Calculated properties

At the B2GP-PLYP-D3(BJ)//ωB97X-D3(BJ) level, gaseous Si(nPr)⁻ (triplet, anion of: propylsilicon) (remark: the singlet is spin-contaminated, so the true gap is probably about twice this) shows an electronic energy of the singlet state with respect to the triplet state of 0.21 eV.